Simulation summary

When Y₅Pd₂Te (yttrium palladium telluride) (space group I4/mcm) is calculated with r2SCAN meta-GGA, the states at the Fermi level per eV per atom of its element (Y 4d) is 0.92, the states at the Fermi level per eV per atom of its element (Pd 4d) is 0.15, the states at the Fermi level per eV per atom of its element (Te 5s) is 0.031 and the states at the Fermi level per eV per atom of its element (Te 5p) is 0.11.

We ran r2SCAN meta-GGA on intermetallic YPdZn₄ (space group F4̄3m) and found that its states at the Fermi level per eV per atom of its element (Y 4d) is 1.12, its states at the Fermi level per eV per atom of its element (Pd 4d) is 0.51 and its states at the Fermi level per eV per atom of its element (Zn 3d) is 0.017.

When ZrTa2Se6 (space group C2/m) is calculated with r2SCAN+rVV10, the states at the Fermi level per eV per atom of its element (Zr 4d) is 0.48, the states at the Fermi level per eV per atom of its element (Ta 5d) is 1.24 and the states at the Fermi level per eV per atom of its element (Se 4p) is 0.18.

We ran r2SCAN meta-GGA on intermetallic Pd₅PtGa₂ (space group Pbam) and found that its states at the Fermi level per eV per atom of its element (Pd 4d) is 0.87, its states at the Fermi level per eV per atom of its element (Pt 5d) is 1.04, its states at the Fermi level per eV per atom of its element (Ga 4s) is 0.22 and its states at the Fermi level per eV per atom of its element (Ga 4p) is 0.15.

We ran r2SCAN meta-GGA on intermetallic Hf₂Rh₂In (space group P4/mbm) and found that its states at the Fermi level per eV per atom of its element (Hf 5d) is 0.64, its states at the Fermi level per eV per atom of its element (Rh 4d) is 0.34, its states at the Fermi level per eV per atom of its element (In 5s) is 0.040 and its states at the Fermi level per eV per atom of its element (In 5p) is 0.44.

When Mg₂Zn₃Ge (magnesium zinc germanide) (space group R3̄m) is calculated with r2SCAN meta-GGA, the states at the Fermi level per eV per atom of its element (Zn 3d) is 0.008, the states at the Fermi level per eV per atom of its element (Ge 4s) is 0.039 and the states at the Fermi level per eV per atom of its element (Ge 4p) is 0.38.

We ran r2SCAN meta-GGA on intermetallic La₂Ru₂Cu (space group C2/c) and found that its states at the Fermi level per eV per atom of its element (La 5d) is 0.45, its states at the Fermi level per eV per atom of its element (La 4f) is 0.053, its states at the Fermi level per eV per atom of its element (Ru 4d) is 0.68 and its states at the Fermi level per eV per atom of its element (Cu 3d) is 0.098.

When intermetallic CrNi₆In (space group P4/mmm) is calculated with r2SCAN meta-GGA, the states at the Fermi level per eV per atom of its element (Cr 3d) is 1.29, the states at the Fermi level per eV per atom of its element (Ni 3d) is 1.01, the states at the Fermi level per eV per atom of its element (In 5s) is 0.031 and the states at the Fermi level per eV per atom of its element (In 5p) is 0.17.

We ran r2SCAN meta-GGA on La4RuCu (space group C2/c) and found that its states at the Fermi level per eV per atom of its element (La 5d) is 1.12, its states at the Fermi level per eV per atom of its element (La 4f) is 0.11, its states at the Fermi level per eV per atom of its element (Ru 4d) is 0.53 and its states at the Fermi level per eV per atom of its element (Cu 3d) is 0.12.

When intermetallic Ca₂Pd₃AuAl₄ (space group P4̄m2) is calculated with r2SCAN meta-GGA, the states at the Fermi level per eV per atom of its element (Ca 3d) is 0.46, the states at the Fermi level per eV per atom of its element (Pd 4d) is 0.20, the states at the Fermi level per eV per atom of its element (Au 5d) is 0.11 and the states at the Fermi level per eV per atom of its element (Al 3p) is 0.58.

When intermetallic La₂Pd₃ (space group Cmce) is calculated with r2SCAN meta-GGA, the states at the Fermi level per eV per atom of its element (La 5d) is 0.81, the states at the Fermi level per eV per atom of its element (La 4f) is 0.065 and the states at the Fermi level per eV per atom of its element (Pd 4d) is 0.19.

We ran r2SCAN meta-GGA on intermetallic SrMgAgZn (space group R3m) and found that its states at the Fermi level per eV per atom of its element (Sr 4d) is 0.66, its states at the Fermi level per eV per atom of its element (Ag 4d) is 0.031 and its states at the Fermi level per eV per atom of its element (Zn 3d) is 0.004.

When Co5Ga3Ge2 (space group Cmcm) is calculated with r2SCAN meta-GGA, the states at the Fermi level per eV per atom of its element (Co 3d) is 0.78, the states at the Fermi level per eV per atom of its element (Ga 4s) is 0.038, the states at the Fermi level per eV per atom of its element (Ga 4p) is 0.16, the states at the Fermi level per eV per atom of its element (Ge 4s) is 0.024 and the states at the Fermi level per eV per atom of its element (Ge 4p) is 0.21.

We ran r2SCAN meta-GGA on Sr₂Pd₄GeSi₃ (space group P4̄m2) and found that its states at the Fermi level per eV per atom of its element (Sr 4d) is 0.43, its states at the Fermi level per eV per atom of its element (Pd 4d) is 0.27, its states at the Fermi level per eV per atom of its element (Ge 4s) is 0.062, its states at the Fermi level per eV per atom of its element (Ge 4p) is 0.42 and its states at the Fermi level per eV per atom of its element (Si 3p) is 0.55.

We ran r2SCAN meta-GGA on FeSi (iron silicide) (space group C2/m) and found that its states at the Fermi level per eV per atom of its element (Fe 3d) is 0.55 and its states at the Fermi level per eV per atom of its element (Si 3p) is 0.063.

We ran r2SCAN meta-GGA on Sc₃Zr₃NiTe₂ (scandium zirconium nickel telluride) (space group P6̄2m) and found that its states at the Fermi level per eV per atom of its element (Sc 3d) is 0.84, its states at the Fermi level per eV per atom of its element (Zr 4d) is 1.16, its states at the Fermi level per eV per atom of its element (Ni 3d) is 0.38, its states at the Fermi level per eV per atom of its element (Te 5s) is 0.003 and its states at the Fermi level per eV per atom of its element (Te 5p) is 0.073.

We ran r2SCAN+rVV10 on BaInN (barium indium nitride) (space group C2/m) and found that its states at the Fermi level per eV per atom of its element (Ba 5d) is 0.26, its states at the Fermi level per eV per atom of its element (In 5s) is 0.010, its states at the Fermi level per eV per atom of its element (In 5p) is 0.25 and its states at the Fermi level per eV per atom of its element (N 2p) is 0.21.

When intermetallic La₈SnBi₅ (space group I4̄) is calculated with r2SCAN+rVV10, the states at the Fermi level per eV per atom of its element (La 5d) is 0.92, the states at the Fermi level per eV per atom of its element (La 4f) is 0.084, the states at the Fermi level per eV per atom of its element (Sn 5s) is 0.007, the states at the Fermi level per eV per atom of its element (Sn 5p) is 0.16, the states at the Fermi level per eV per atom of its element (Bi 6s) is 0.007 and the states at the Fermi level per eV per atom of its element (Bi 6p) is 0.10.

When intermetallic Pa₂ZnAl₃ (space group P6₃/mmc) is calculated with r2SCAN meta-GGA, the states at the Fermi level per eV per atom of its element (Pa 6d) is 0.53, the states at the Fermi level per eV per atom of its element (Pa 5f) is 1.46, the states at the Fermi level per eV per atom of its element (Zn 3d) is 0.019 and the states at the Fermi level per eV per atom of its element (Al 3p) is 0.18.

When intermetallic Mg₈GaSn₂ (space group C2/m) is calculated with r2SCAN meta-GGA, the states at the Fermi level per eV per atom of its element (Ga 4s) is 0.073, the states at the Fermi level per eV per atom of its element (Ga 4p) is 0.22, the states at the Fermi level per eV per atom of its element (Sn 5s) is 0.043 and the states at the Fermi level per eV per atom of its element (Sn 5p) is 0.22.

We ran r2SCAN meta-GGA on Cu₃PdO₆ (copper palladium oxide) (space group P2/m) and found that its states at the Fermi level per eV per atom of its element (Cu 3d) is 0.35, its states at the Fermi level per eV per atom of its element (Pd 4d) is 0.089 and its states at the Fermi level per eV per atom of its element (O 2p) is 0.19.

When intermetallic Zr₆MnGa₂ (space group P6̄2m) is calculated with r2SCAN meta-GGA, the states at the Fermi level per eV per atom of its element (Zr 4d) is 1.15, the states at the Fermi level per eV per atom of its element (Mn 3d) is 0.65, the states at the Fermi level per eV per atom of its element (Ga 4s) is 0.023 and the states at the Fermi level per eV per atom of its element (Ga 4p) is 0.38.

When intermetallic Ti₂FePd (space group P4/mmm) is calculated with r2SCAN meta-GGA, the states at the Fermi level per eV per atom of its element (Ti 3d) is 0.74, the states at the Fermi level per eV per atom of its element (Fe 3d) is 0.35 and the states at the Fermi level per eV per atom of its element (Pd 4d) is 0.24.

When intermetallic V₃Al (space group P2₁/m) is calculated with r2SCAN meta-GGA, the states at the Fermi level per eV per atom of its element (V 3d) is 0.94 and the states at the Fermi level per eV per atom of its element (Al 3p) is 0.16.

When intermetallic Sc₅NiGa₂ (space group Pbam) is calculated with r2SCAN meta-GGA, the states at the Fermi level per eV per atom of its element (Sc 3d) is 0.76, the states at the Fermi level per eV per atom of its element (Ni 3d) is 0.44, the states at the Fermi level per eV per atom of its element (Ga 4s) is 0.013 and the states at the Fermi level per eV per atom of its element (Ga 4p) is 0.32.

When CaAu₂Si (calcium gold silicide) (space group Cmcm) is calculated with r2SCAN meta-GGA, the states at the Fermi level per eV per atom of its element (Ca 3d) is 0.35, the states at the Fermi level per eV per atom of its element (Au 5d) is 0.12 and the states at the Fermi level per eV per atom of its element (Si 3p) is 0.59.

We ran r2SCAN meta-GGA on Ca₄IrO₆ (calcium iridium oxide) (space group R3̄c) and found that its states at the Fermi level per eV per atom of its element (Ca 3d) is 0.009, its states at the Fermi level per eV per atom of its element (Ir 5d) is 0.46 and its states at the Fermi level per eV per atom of its element (O 2p) is 0.050.

When Sc₄CO (space group Imma) is calculated with r2SCAN meta-GGA, the states at the Fermi level per eV per atom of its element (Sc 3d) is 0.94, the states at the Fermi level per eV per atom of its element (C 2p) is 0.059 and the states at the Fermi level per eV per atom of its element (O 2p) is 0.025.

We ran r2SCAN meta-GGA on Y₂AuSi₃ (yttrium gold silicide) (space group Fmmm) and found that its states at the Fermi level per eV per atom of its element (Y 4d) is 0.65, its states at the Fermi level per eV per atom of its element (Au 5d) is 0.077 and its states at the Fermi level per eV per atom of its element (Si 3p) is 0.094.

We ran r2SCAN meta-GGA on Pd₇B₃ (palladium boride) (space group P6₃mc) and found that its states at the Fermi level per eV per atom of its element (Pd 4d) is 0.27 and its states at the Fermi level per eV per atom of its element (B 2p) is 0.31.

We ran r2SCAN+rVV10 on rock salt HoPo and found that its states at the Fermi level per eV per atom of its element (Ho 5d) is 1.04 and its states at the Fermi level per eV per atom of its element (Po 6p) is 0.078.

We ran r2SCAN meta-GGA on Pd6Au3Zn (space group P21/m) and found that its states at the Fermi level per eV per atom of its element (Pd 4d) is 0.83, its states at the Fermi level per eV per atom of its element (Au 5d) is 0.19 and its states at the Fermi level per eV per atom of its element (Zn 3d) is 0.007.